Computed values

Crystal	Symmetry	measured	Theory	Remark	Result
Ba$_3$BiO$_4$Sn	P4/nmm	-	r2SCAN meta-GGA	-	average volume per atom 21.7 Å3/atom
Se$_5$Y$_2$Zn$_2$	C2/m	-	r²SCAN+rVV10	-	volumetric mass density 4.95 g/cm3; energy above the lowest-energy combination of other phases 83 meV per atom; cohesive energy per atom 4.34 eV atom⁻¹
Ge$_5$O$_{12}$Ru	Cmmm	-	r2SCAN meta-GGA	-	average volume per atom 9.5 Å3/atom
NiPd7	Fm-3m	-	r2SCAN meta-GGA	-	net magnetic moment μ 0.43 Bohr magnetons per atom
Co$_2$Rh	P6$_3$/mmc	-	r2SCAN meta-GGA	-	maximum local moment m$_{max}$ 2.11 μ_B; magnetization 1.58 T; magnitude of the spin polarization at the Fermi level 72 %; energy gain of the FM state over the most stable alternative spin configuration 226 meV per magnetic atom
N$_3$SnSr$_2$Y	P$\bar{4}$m2	-	r2SCAN meta-GGA	-	volumetric mass density 5.29 g/cm3; energy above the lowest-energy combination of other phases 128 meV per atom; cohesive energy per atom 4.56 eV atom⁻¹
ZnO (zinc(II) oxide)	I4/mcm	ZnO (P63mc): band gap = 3.4 eV (298 K)	HSE06 hybrid DFT	-	calculated minimum direct band gap 3.25 eV
Mn$_3$O$_9$Sb$_2$Sr	P6$_3$/mcm	-	r²SCAN+U	-	volumetric mass density 5.36 g/cm3; energy above the lowest-energy combination of other phases 237 meV per atom; DOS(E$_F$) 0.10 per eV per atom
Cu$_2$Lu$_2$O$_7$	Fd$\bar{3}$m	-	r²SCAN+U	-	net magnetic moment μ 0.18 Bohr magnetons per atom
FeO$_5$RuSc	I4/mmm	-	r²SCAN+U	-	average volume per atom 12.6 Å3/atom
Mg$_2$MoO$_4$	Fd$\bar{3}$m	-	r²SCAN, at 300 K with vibrations	-	vibrationally corrected r²SCAN volume at room temperature 11.16 Å3/atom
MnNi6Be3Si2	P4/nmm	-	revTPSS	the magnetic order is undecided	maximum local moment m$_{max}$ 3.40 μ_B; magnetization 0.42 T; magnitude of the spin polarization at the Fermi level 11 %